Computed values

α-cristobalite SiO2(101) with 4.9 single silanols per nm², etch step (*NH)3SiF + HF(g) → (*NH)2SiF2 + *NH2 (HF breaking the Si-N back bond; NH in place of three of the site's O neighbours), 1.63 nm² cell by RPBE//r2SCAN+rVV10 (remark: r2SCAN+rVV10 missed its lab check on barriers) → activation barrier (from the adsorbed state) 1.10 eV, transition-state energy (relative to the separated reactants) 0.73 eV, reverse barrier 0.62 eV